DFT results

When the band of the bend of OH bonded to Hf and Si (the lower in wavenumber of 2 such; one mode per cell) at the reacting site after the step (O)2HfCl2* + H2O → (O)2HfCl(OH)* + HCl (earlier: HfCl4 binds at O-H and loses Cl as HCl, then the grafted group loses Cl as HCl to another O-H) on SiO2 (amorphous, surface OH: 4.1 nm⁻²) (supercell cross-section 1.5 nm²) is calculated with HSE06-D3(BJ) (remark: such values missed their lab check in r2SCAN+rVV10; one small patch, and a learned potential made the glass; the product may have lower forms; less sure, as it couples to atoms that were held), the harmonic wavenumber is 507 cm⁻¹.